DD-PBE0 on HSE06 geometries run on C [Fd-3m], Be on C's site next to a vacancy of C, charge -1, spin 1/2, about Cs symmetry, nucleus: C with 4 C at 1.54 to 1.55 Å, 2.45 Å from the atom with the most spin finished: carbon-13 contact hyperfine coupling = 25.7 MHz, anisotropic ¹³C HFC A_aniso (A∥ = A_iso + 2A_aniso) = 3.89 MHz, atomic spin population (Voronoi partitioning) = 0.030 electrons
r2SCAN+rVV10 run on glassy CaMgSi₂O₆, reaction Mg-O + NH3 → Mg-NH2 + H-O of one molecule with one Mg-O bond, at one 2.01 Å bond picked for a low transition state, with the attacked Mg bonded to 4 O, and the leaving O to 1 Si, 2 Mg and 1 Ca at angles of 87°, 113° and 126° to the bond (remark: this method missed its lab check on reaction energies; a learned potential made the glass; other bonds change too; the search is unsure in glasses with a metal) finished: overall reaction energy from the free gas molecule and guest-free glass to the product (negative if downhill) = 0.23 eV
HSE06 on r2SCAN geometries run on P63mc phase of ZnO incorporating 2.6×10²¹ Hf atoms per cm³ in place of 6.25% of its Zn atoms, periodic array of neutral dopants, at the undoped r2SCAN lattice, site symmetry 3m, no spin-orbit coupling (remark: not checked against measurements; another form is close in energy, and other methods may prefer it) finished: Fermi level position above the CBM (pristine host, same electron density, compensating jellium) = 2.627 eV
optB88-vdW//rev-vdW-DF2 run on the reaction CH3CH(CH3)OH* → CH3CH(CH3)O* + H* on Mo(110) precovered with 10.7 O per nm², 1.12 nm² cell (remark: the same calculation in rev-vdW-DF2 missed its lab check on clean surfaces' barriers; the layer has a lower arrangement that the search missed; any barrier to entering the layer is left out) finished: transition-state energy referenced to the vapour-phase reactant = -0.68 eV
r2SCAN on HSE06 geometries run on HZO [Pc], complex of substitutional La on the Zr site and substitutional N on the O site (LaZr–NO), polar orthorhombic phase, Hf and Zr in alternate (001) planes, charge +1, spin 1/2, on the O site with 2 Hf and 2 Zr at a mean 2.19 Å, about C1 symmetry, nucleus: O with 2 Zr at 2.12 to 2.27 Å and 2 Hf at 2.13 to 2.36 Å, 2.67 Å from the atom with the most spin (remark: in a test radical the isotropic part was over 25% off the all-electron value) finished: Fermi contact hyperfine coupling a_iso of ¹⁷O = -3.56 MHz, axial component of the ¹⁷O hyperfine tensor, (A∥ − A_iso)/2 = -2.83 MHz
r2SCAN+rVV10 run on hydroxylated m-ZrO₂(1̄11) termination (per nm²: 2.3 terminal OH, 2.3 μ-OH, 2.3 H₂O), surface Zr atom (bonded to 6 O and H; 2.0 Å below the adsorbate-free surface's top heavy atom) beside the adsorbed product of the step O-H* + SiH3(NiPr2) → O-SiH3* + HNiPr2, coverage 0.75 per nm² (remark: the product may have lower forms) finished: length of the shortest zirconium–oxygen bond = 2.03 Å, maximum Zr–O bond length = 2.22 Å, bond distance R(Zr–H) = 2.30 Å
HSE06-D3(BJ)//r2SCAN+rVV10 run on adsorbate-free GaN(101̄0), etch step (*N)2(*NH)GaBr → the surface without it + GaBr(g) (GaBr leaving; once the site has reacted with 1 HBr), 0.99 nm² cell finished: calculated band gap of the thin slab before the reaction step, including surface states = 2.90 eV, energy of the highest occupied state of the initial slab, referenced to vacuum = -6.81 eV, LUMO level of the slab before the etch step (E_vac = 0) = -3.91 eV, calculated thin-slab band gap including surface states after the reaction step and removal of any gaseous product = 1.06 eV, highest occupied energy level of the slab relative to vacuum after the reaction step and removal of any gaseous product = -5.80 eV, E_LUMO − E_vac of the slab (after the step, any gaseous product desorbed) = -4.75 eV
DD-PBE0 on HSE06 geometries run on 4H-SiC [P63mc], Ti on Si's site next to interstitial O, 4H polytype, charge +1, spin 1/2, on the quasi-cubic site of Si, about Cs symmetry, nucleus: Ti with 1 O at 1.93 Å and 5 C at 1.97 to 2.83 Å, part of the defect, 2.35 Å from the atom with the most spin (remark: not checked against measurements) finished: ⁴⁷Ti QCC = 64.3 MHz
HSE06 on r2SCAN geometries run on amorphous phase of In-Ga-Zn-O with 3:2:1 cation stoichiometry, In atom (bonded to 5 O; 2.68 Å from the defect) at interstitial H (charge -1; as H on metal; nearest metals In at 1.9 Å, In at 1.9 Å, Zn at 2.3 Å, In at 2.7 Å and Ga at 3.3 Å) (remark: such values missed their lab check, which had only other elements; a learned potential made the glass; usually not the lowest form at this charge) finished: ¹¹⁵In quadrupolar coupling constant C_Q = 220 MHz
r2SCAN ΔSCF on r2SCAN+rVV10 geometries run on Cl-terminated Si₀.₅Ge₀.₅(100)-(2×1) (one Cl per dimer atom), surface Si atom (bonded to Cl and 2 Si, and to C of the adsorbate; 2.0 Å below the adsorbate-free surface's top heavy atom) beside reacted C2H4 (inserted into a surface Ge-Si bond), coverage 0.82 per nm² (remark: one random arrangement of the alloy; other products may be lower) finished: BE(Si 2p3/2) relative to E_vac of the surface prior to adsorption (single-line experimental calibration) = 106.07 eV, Si 2p3/2 relative binding energy (substrate line set to zero) = 0.76 eV, initial-state component of the Si 2p3/2 binding energy shift with respect to the substrate line = 0.24 eV, screening component of the substrate-referenced silicon 2p3/2 binding-energy shift = 0.52 eV
LAK ΔSCF on r2SCAN geometries run on amorphous Ga-Zn mixed oxide with a molar Ga-to-Zn ratio of 1:2, O atom (neighbours Ga at 1.86 Å (which has 5 O), Zn at 1.96 Å (4 O), Zn at 2.00 Å (3 O); 3.05 Å from the defect) at interstitial H (charge -1; as H on metal; nearest metals Zn at 1.7 Å, Zn at 1.8 Å, Zn at 2.7 Å, Zn at 3.0 Å and Zn at 3.3 Å) (remark: not checked against measurements; a learned potential made the glass; usually not the lowest form at this charge; includes a lasting rearrangement of the glass; without the cell's charged background, about 0.2 eV higher per unit of positive charge) finished: O 1s binding energy relative to the average for oxygen in the defect-free film = -0.58 eV
r2SCAN on HSE06 geometries run on beta-silicon nitride, complex of substitutional B on the Si site and antisite Si on the N sublattice (BSi–SiN), charge +1, spin 1/2, on the N site with 3 Si at a mean 1.73 Å, about C1 symmetry, nucleus: N with 1 B at 1.51 Å and 2 Si at 1.74 to 1.75 Å, 2.78 Å from the atom with the most spin (remark: in a test radical the isotropic part was over 25% off the all-electron value) finished: a_iso(¹⁴N) = 30.3 MHz, axial part b of the ¹⁴N hyperfine interaction (A∥ = a_iso + 2b) = 6.42 MHz
HSE06 on r2SCAN geometries run on amorphous In-Ga-Zn oxide (In:Ga:Zn = 5:1:3), In atom (with a share of the trapped electrons; neighbours O at 2.17, 2.20, 2.25 and 2.36 Å; nearest metal Ga at 2.66 Å; 4.73 Å from the defect) at an O vacancy holding one H (charge -1; as H on metal; the missing O was bonded to 1 In, 1 Ga and 1 Zn; nearest metals Zn at 1.5 Å, In at 2.1 Å, Ga at 2.5 Å, Zn at 3.3 Å and Zn at 3.4 Å) (remark: such values missed their lab check, which had only other elements; a learned potential made the glass; it may ionize in a larger cell; metals trap two of the electrons, and in HSE06 such forms are almost never as stable as charge +1; the sign means little, as η is near 1) finished: ¹¹⁵In quadrupolar coupling constant C_Q = -314 MHz, asymmetry ηQ of the quadrupole coupling tensor = 0.90
TASK on r2SCAN geometries run on heavily mercury-doped InP (F-43m, 1.2×10²¹ dopant atoms/cm³ on 6.25% of the indium sites), periodic array of neutral dopants, at the undoped r2SCAN+rVV10 lattice, no spin-orbit coupling (remark: the same calculation in HSE06 missed its lab check) finished: shift of the absorption edge to higher energy = 0.314 eV, optical effective mass of the valence-band holes = 0.517 m₀, Drude plasma frequency = 1.81 eV
DFT-HSE06 run on quartz (silica) [P3₂21], complex of substitutional S on the O site and substitutional S on the O site (SO–SO), in its lowest form at each charge (remark: the supercell may bias an open shell's anisotropy; not checked against measurements) finished: lowest eigenvalue of the elastic dipole tensor in charge state +1, with the Fermi level at the VBM (positive for lattice expansion) = -1.3 eV, P2 (principal elastic dipole components ordered P1 ≤ P2 ≤ P3, positive = expansive), q = +1, EF = E_VBM = 2.7 eV, elastic dipole tensor, max. principal value (q = +1, EF at VBM, > 0 for expansion) = 14.3 eV
DD-r2SCAN run on monoclinic hafnia [P2₁/c], complex of a Hf vacancy and a H interstitial defect (V_Hf–Hᵢ), net spin 0 μB at charge +1 and 1 μB at charge 0, in a metastable form at charge 0 finished: (0/1+) level relative to the valence band maximum = 1.92 eV, donor ionization energy (0/1+) = 4.66 eV
PBE0-D3(BJ)/SMD//B3LYP-D4 with 12 explicit outer waters run on displacement of 2 H₂O from aqueous [V(H₂O)₆]³⁺ by one C₃H₂O₄²⁻ ion to form [V(C₃H₂O₄)(H₂O)₄]⁺, ligand, in any protonation state: malonate (remark: the same calculation in ωB97M-V/SMD missed its lab check; the method's mean absolute error on like measurements is 3.3 log units) finished: log10 of the stability constant at 25 °C = 10.5
HSE06 on r2SCAN geometries run on amorphous phase of In-Ga-Zn-O with 10:1:1 cation stoichiometry, Ga atom (bonded to 4 O at 1.82 to 1.91 Å), defect-free, quenched sample 7 (remark: such values missed their lab check; a learned potential made the glass) finished: ⁷¹Ga NMR quadrupolar coupling parameter C_Q = 18.6 MHz
ωB97M-V//r2SCAN+rVV10 run on SrF₂ (bulk) [Fm-3m], etch reaction SrF2(s) + 2 CO(g) → SrF2(CO)2(g) (remark: only r2SCAN+rVV10 has a lab check's verdict) finished: overall reaction energy per removed atom = 4.09 eV
PBEsol on HSE06 geometries run on Al₀.₂₅Ga₀.₇₅N with Si₃N₄ films on its polar faces, interstitial H (charge +1; 3.9 Å into the Al0.25Ga0.75N from the interface at the metal face (0001) of Al0.25Ga0.75N; nearest its centre are H at 0.0 Å, N at 1.0 Å and Ga at 2.0 Å) in a stack (remark: atoms' shifts narrowly missed their lab check; one small model of the interface) finished: defect-induced Ga 2p XPS binding energy shift in the initial-state approximation for the one atom of the lower-valued of 2 types located 3.3 Å from the center of the defect = 0.40 eV, defect-induced ΔEB(Ga 2p) (initial state, one atom 3.3 Å from the defect center, higher of 2 distinct values there) = 0.49 eV, defect-induced initial-state N 1s core-level shift for one atom 3.3 Å from the defect center = 0.42 eV, defect-induced initial-state N 1s core-level shift for one atom 3.4 Å from the defect center = 0.24 eV
rev-vdW-DF2 run on CoCp2 adsorbed on bare Pd(111), coverage 0.95 per nm², intact (remark: the same calculation in r2SCAN+rVV10 missed its lab check; partly dissociated, with a bond stretched by over 18%) finished: E_ads (negative for stable adsorption) = -1.87 eV
DFT-r2SCAN run on Zn and Hf co-doped wurtzite GaN (16.7% and 16.7% of cation sites, respectively), (0001) film at 0% biaxial strain, one quasi-random Ga32Zn8Hf8N48 cell, lowest unconstrained path found for polarization reversal in 48 formula units (remark: not checked against measurements) finished: transition-state energy for polarization switching, relative to the initial polar state = 91.0 meV per formula unit
PBEsol on HSE06 geometries run on zincblende gallium phosphide [F4̄3m], complex of substitutional N on the P site and substitutional S on the P site (NP–SP), charge 0, spin 1/2, about Cs symmetry, nucleus: Ga with 1 N at 2.05 Å, 2 P at 2.43 to 2.44 Å and 1 S at 2.59 Å, with the most spin (remark: this charge is never the stable one; the isotropic part lacks core polarization) finished: ⁶⁹Ga isotropic hyperfine coupling = 1606 MHz, axial hyperfine coupling constant b of ⁶⁹Ga (with A∥ = a + 2b) = 12.8 MHz
HISS run on rutile tin dioxide [P4₂/mnm], substitutional Si on the Sn site (SiSn), net spin 1 μB at charge +1 and 0 μB at charge 0 (remark: such values missed their lab check) finished: Eem^vert (e⁻ capture, initial q = +1) = 1.36 eV, vertical optical ionization energy, hole to the valence band, initial charge state +1 = 2.69 eV
HSE06 on r2SCAN+rVV10 geometries run on parallel-stacked bilayer GaSe in the AbbA BccB configuration, at +4% biaxial strain, sites lettered from the bottom, anions in capitals (remark: not checked against measurements) finished: VBM relative to the vacuum level above (at 0.15 of the way from Γ to K) = -5.838 eV, share of the VBM partial charge density in layer 1 from the bottom = 50 %, share of the VBM partial charge density in layer 2 from the bottom = 50 %, energy of the conduction band bottom at the zone centre with the top-side vacuum level set to zero = -4.317 eV, share of the CBM partial charge density in layer 1 from the bottom = 49 %, share of the CBM partial charge density in layer 2 from the bottom = 51 %
r2SCAN on HSE06 geometries run on bixbyite indium(III) oxide, substitutional Ir on the In site (IrIn), charge +3, spin 3/2, on the In site with 6 O at a mean 2.18 Å, about S6 symmetry, nucleus: In with 6 O at 2.16 to 2.24 Å, 5.08 Å from the atom with the most spin, mean of 6 alike (remark: the isotropic part lacks core polarization) finished: indium-115 isotropic HFC constant = -4.75 MHz, ¹¹⁵In dipolar hyperfine coupling T (A∥ = A_iso + 2T) = 0.10 MHz
HSE06 ΔSCF on r2SCAN geometries run on amorphous Ga-Zn mixed oxide with a molar Ga-to-Zn ratio of 2:1, O atom (neighbours Ga at 1.89 Å (which has 5 O), Zn at 1.91 Å (4 O), Ga at 1.92 Å (5 O); 3.2 Å from the defect) at interstitial H (charge -1; as H on metal; nearest metals Ga at 1.6 Å, Zn at 1.8 Å, Ga at 3.0 Å, Ga at 3.1 Å and Ga at 3.2 Å) (remark: not checked against measurements; a learned potential made the glass; usually not the lowest form at this charge; includes a lasting rearrangement of the glass; without the cell's charged background, about 0.2 eV higher per unit of positive charge) finished: O 1s binding energy relative to the average for oxygen in the defect-free film = -0.67 eV
DFT-HSE06 run on hafnium silicate [I4₁/amd], complex of substitutional Ti on the Hf site and an O vacancy (TiHf–VO), in its lowest form at each charge (remark: not checked against measurements) finished: change in defect formation energy at -1.5% volumetric strain under hydrostatic deformation, charge state +2, Fermi level at the VBM = -78 meV, change in defect formation energy at +1.5% volumetric strain under hydrostatic deformation, charge state +2, Fermi level at the VBM = 59 meV, strain-induced shift in formation energy under -2% in-plane biaxial strain on (001), q = +2, EF = E_VBM = -175 meV, strain-induced shift in formation energy under +2% in-plane biaxial strain on (001), q = +2, EF = E_VBM = 66 meV, E_form(ε = -1%) − E_form(ε = 0), uniaxial σ ∥ [100], q = +2, EF = EV, lowest-energy orientation = -142 meV, E_form(ε = +1%) − E_form(ε = 0), uniaxial σ ∥ [100], q = +2, EF = EV, lowest-energy orientation = -92 meV
rev-vdW-DF2 run on elementary step SiH₂I₂* → SiHI₂* + H* on the Ni/Si-terminated NiSi(111) surface precovered by 1.9 Me-amd nm⁻², 1.54 nm² cell, Me-amd: N,N'-dimethylacetamidinate (remark: not checked against measurements; a pose with a barely broken bond is lower; an adsorbed state may be short-lived; it may split as it lands; the layer rearranges into a higher form than its reference, and a lower one may exist; the search may have missed a lower arrangement of the layer) finished: reaction energy with each species adsorbed separately = -1.25 eV
ωB97M-V//ωB97X-D3(BJ) run on Hf(CH₃O)₃F + CH₃OH → Hf(CH₃O)₄ + HF (gas-phase protonolysis) (remark: this method missed its lab check on transition metals' reaction enthalpies) finished: ΔrH(298 K) = 48.6 kJ/mol, molar Gibbs energy change on reaction at 100 °C and a pressure of 1 bar = 58.1 kJ/mol, molar Gibbs energy change on reaction at 200 °C and a pressure of 1 bar = 61.7 kJ/mol, molar Gibbs energy change on reaction at 300 °C and a pressure of 1 bar = 65.3 kJ/mol, molar Gibbs energy change on reaction at 400 °C and a pressure of 1 bar = 69.0 kJ/mol
r2SCAN with HSE06 band edges run on Ga₇AlAs₈ [F4̄3m], Mn interstitial defect (Mnᵢ), an ordered alloy (remark: a lower state may be missing; spin-orbit coupling matters here, and is left out; less sure for a partly filled d or f shell) finished: (1+/2+) level relative to the valence band maximum = 0.94 eV, (1+/2+) level's depth below the conduction band minimum = 0.54 eV
rev-vdW-DF2 run on single Sn-for-Si substitution in the surface plane of TiSi(210) with mixed Si/Ti termination, axes b < c < a (remark: this method missed its lab check on pure metals; run without spin, though it may be magnetic) finished: substitution energy E_sub (Sn from solid α-Sn, Si to solid Si) = 0.20 eV, segregation energy relative to the equivalent site 5.0 Å below the surface (negative if this site is favored) = -1.69 eV